Calculated properties

r²SCAN+rVV10 run on CuCl(110) slab, reaction Cu(CF3COO)* → Cu vacancy + Cu(CF3COO)(g) at a top Cu atom (originally bonded to 3 Cl), 1.60 nm² cell (remark: not checked against measurements; the whole slab distorted, so it may not be the real surface) finished: desorption energy (E_des) of the etch product = 3.19 eV
rev-vdW-DF2//r²SCAN+rVV10 run on amorphous ZrF₄, reaction Zr(NH3)* + 4 F* → Zr vacancy + ZrF4(NH3)(g) at a top Zr atom (originally bonded to 6 F), 1.39 nm² cell (remark: not checked against measurements; one site of one small amorphous model) finished: desorption energy (E_des) of the etch product = 2.79 eV
HSE06-D3(BJ)//r²SCAN+rVV10 run on BaF₂(111) slab, reaction Ba(C2H5)* + F* → Ba vacancy + BaF(C2H5)(g) at a top Ba atom (originally bonded to 7 F), 1.48 nm² cell (remark: not checked against measurements) finished: desorption energy (E_des) of the etch product = 5.60 eV
RPBE//r²SCAN+rVV10 run on fluorinated m-ZrO₂(-111) with 18.0 F/nm², reaction Zr(C2H5)* + 3 F* → Zr vacancy + ZrF3(C2H5)(g) at a top Zr atom (originally bonded to 6 F; already out on the surface, 6.4 Å from its lattice site), in a rebuilt form of the surface, 1.33 nm² cell (remark: not checked against measurements; includes a rearrangement of the surface; the surface has many rebuilt forms, and lower ones may exist; the surface is metastable, as it has a lower form) finished: desorption energy (E_des) of the etch product = -1.15 eV
ωB97M-V//r²SCAN+rVV10 run on CaF2(111), reaction Ca(TMEDA)* + 2 F* → Ca vacancy + CaF2(TMEDA)(g) (TMEDA = tetramethylethylenediamine) at a top Ca atom (originally bonded to 7 F), 1.52 nm² cell (remark: not checked against measurements) finished: desorption energy (E_des) of the etch product = 5.90 eV
r²SCAN+rVV10 run on HfF₄(100) slab, reaction Hf(en)* + 4 F* → Hf vacancy + HfF4(en)(g) (en = ethylenediamine) at a top Hf atom (originally bonded to 6 F), 1.52 nm² cell (remark: not checked against measurements) finished: desorption energy (E_des) of the etch product = 4.61 eV
RPBE//r²SCAN+rVV10 run on MnCl₂(10-14) slab, reaction Mn(CF3COO)* + Cl* → Mn vacancy + MnCl(CF3COO)(g) at a top Mn atom (originally bonded to 5 Cl), 1.58 nm² cell (remark: not checked against measurements) finished: desorption energy (E_des) of the etch product = 0.66 eV
HSE06-D3(BJ)//r²SCAN+rVV10 run on ZnF2(110), reaction Zn(CF3COO)2* → Zn vacancy + Zn(CF3COO)2(g) at a top Zn atom (originally bonded to 5 F), 1.65 nm² cell (remark: not checked against measurements; a state may be metastable) finished: desorption energy (E_des) of the etch product = 3.59 eV
r²SCAN+rVV10 run on β-phase PbF₂(111), reaction PbH2* → Pb vacancy + PbH2(g) at a top Pb atom (originally bonded to 7 F), 1.35 nm² cell (remark: not checked against measurements; a state may be metastable; may include a rearrangement of the surface; the vacancy's form may be peculiar to r2SCAN+rVV10) finished: desorption energy (E_des) of the etch product = 1.77 eV
ωB97M-V//r²SCAN+rVV10 run on amorphous HfOF2, reaction Hf(PMe3)2* + 4 F* → Hf vacancy + HfF4(PMe3)2(g) at a top Hf atom (originally bonded to 6 F), 1.39 nm² cell (remark: not checked against measurements; a state may be metastable; one site of one small amorphous model) finished: desorption energy (E_des) of the etch product = 3.79 eV
ωB97M-V//r²SCAN+rVV10 run on FeF₃(01-12), fivefold site, reaction FeCl3* → Fe vacancy + FeCl3(g) at a top Fe atom (originally bonded to 5 F), 1.33 nm² cell (remark: not checked against measurements; a state may be metastable) finished: desorption energy (E_des) of the etch product = 2.77 eV
RPBE//r²SCAN+rVV10 run on fluorinated β-Ga2O3(010), with 11.6 F per nm², reaction Ga(CF3COO)* + 2 F* → Ga vacancy + GaF2(CF3COO)(g) at a top Ga atom (originally bonded to 3 F and 2 O), 1.37 nm² cell (remark: not checked against measurements; the surface is metastable, as it has a lower form) finished: desorption energy (E_des) of the etch product = 2.41 eV